DFT results

FeRu2B [P63/mmc] by r2SCAN meta-GGA → bulk modulus K 254 GPa
ordered ScSn0.5Si0.5Se3 [P-1] by r²SCAN+rVV10 → theoretical energy band gap 1.46 eV
Cu2Sc2O5 [P21/m] by r²SCAN+U → formation enthalpy -2.48 eV per atom
Be4SiN4 [Pmm2] by r2SCAN meta-GGA → mean atomic volume 7.4 Å3/atom
FeTi5O12 [F222], start: HSE06 by spin-polarised G₀W₀@HSE06 (with r²SCAN+U's spin-orbit coupling added) → HSE06+G0W0 band gap with spin-orbit coupling 2.23 eV, exchange splitting of the conduction band minimum from G0W0 on top of HSE06 including spin-orbit coupling 0.00 eV, offset of the lowest unoccupied d level above the conduction band edge from HSE06-based G₀W₀ including spin-orbit coupling 0.00 eV
TlAuSe [Pnma] by optB86b-vdW → magnetization M 0.00 μB per atom
Fe7Al(110) [C2/m] by r2SCAN meta-GGA → E_surf 2.51 J m⁻²
Sr3Tm2Si5 [P21/m] by r2SCAN meta-GGA → mean atomic volume 24.4 Å3/atom
AuAlWO6 [C2], without spin polarization by r2SCAN meta-GGA → mean atomic volume 11.5 Å3/atom
Ni2C [R-3m] by r2SCAN meta-GGA → mean atomic volume 9.0 Å3/atom
SrRhN4 [Fmmm] by r2SCAN meta-GGA → magnetization M 0.00 μB per atom
Ag4CdFe2SnO8 [C2/m] by r2SCAN meta-GGA → spin-spiral stabilization energy relative to the most stable collinear configuration 2.0 meV per magnetic atom, spin-spiral twist rate q 281 ° per nm, spin-spiral period 13 Å, deviation from collinearity of the nearest mutually rotated spins in the spin spiral 88 degrees
K2TiTe3 [Cmc21] by r²SCANh → mean atomic volume 37.7 Å3/atom
PrEuTiO4 [Pccn] by r²SCAN+U → ρ_calc 6.94 g/cc, formation energy with respect to competing phases 22 meV per atom
V5Fe10Ga4Si [I4/m] by r2SCAN meta-GGA → maximum local moment m_max 2.10 μ_B, net magnetization 0.00 T, magnitude of the spin polarization at the Fermi level 0.00 %
Ir2MnSn [I4/mmm] by r2SCAN meta-GGA → ρ_calc 15.01 g/cc, formation energy with respect to competing phases 34 meV per atom, cohesive energy 5.51 eV per atom, electronic DOS g(EF) 0.26 per eV per atom
Li5Nb6O18(01-1) [P1] by r2SCAN meta-GGA (remark: may be polar) → E_surf 0.81 J m⁻²
AuBO2 [P21] by PET-MAD, harmonic, on a structure that the potential relaxed and DFT didn't → lowest Γ-point optical phonon frequency from a machine-learned potential (negative if imaginary) 2 1/cm, MLIP highest zone-center phonon frequency without the non-analytical correction 1473 1/cm, phonon ω_min over cell-doubling q (ML potential, < 0 if imaginary) -3 1/cm, MLIP maximum phonon frequency 1473 1/cm
manganese disilicide (MnSi2) [I4/mmm] by r²SCAN+rVV10 → magnetization M 0.00 μB per atom
GaVO3 [P63/mmc] by HSE06 hybrid DFT → theoretical energy band gap 2.80 eV
CoGaNbO6 [Pna21] by r²SCAN+U → mean atomic volume 9.9 Å3/atom
ZrMoO5 [P21/c] by r²SCAN+rVV10 → ρ_calc 5.25 g/cc, formation energy with respect to competing phases 81 meV per atom, cohesive energy 6.50 eV per atom
InTa3N6 [Ibca] by r2SCAN meta-GGA → formation enthalpy -0.92 eV per atom
Pb2InSbTe4 [R-3m] by HSE06 hybrid DFT → theoretical energy band gap 0.00 eV
ZnGaPO [P21], no spin by r²SCAN+rVV10 → formation enthalpy -1.05 eV per atom
Y2ZrGeSe6 [C2/m] by r²SCAN+rVV10 → ρ_calc 5.07 g/cc, formation energy with respect to competing phases 62 meV per atom, cohesive energy 5.05 eV per atom
BaTi4Cu2 [P4/nmm] by r2SCAN meta-GGA → ρ_calc 4.90 g/cc, formation energy with respect to competing phases 28 meV per atom, cohesive energy 4.15 eV per atom, electronic DOS g(EF) 0.55 per eV per atom
YPdRuO5 [P21/c] by HSE06 hybrid DFT → maximum local moment m_max 1.49 μ_B, net magnetization 0.00 T, FM stabilisation energy against the most favourable competing order -53 meV per magnetic atom
SrFeN2 [P21] by r²SCANh → formation enthalpy -0.49 eV per atom
U3N5 [C2/c] by r2SCAN meta-GGA → formation enthalpy -1.65 eV per atom
Ca3ScMoO6 [R-3c] by r2SCAN meta-GGA → magnetization M 0.00 μB per atom
Au2RuSe3 [P1] by r²SCAN+rVV10 → magnetization M 0.00 μB per atom